First-principles data

TASK on r2SCAN geometries run on c-BN:C (F-43m) with C_B on 1.56% of B sites, 1.3×10²¹ cm⁻³, periodic array of neutral dopants, at the undoped r2SCAN lattice, site symmetry 3m, no spin-orbit coupling (remark: not checked against measurements) finished: theoretical band centre of the majority-spin C p impurity band in the band gap above the VBM = 3.56 eV, theoretical majority-spin C p in-gap band minimum relative to the VBM = 3.36 eV, theoretical upper band edge of the in-gap C p level (majority spin) above the VB edge = 3.64 eV, filling fraction of the majority-spin C p impurity level within the gap = 100 %, C character of the majority-spin C p level in the band gap = 45 %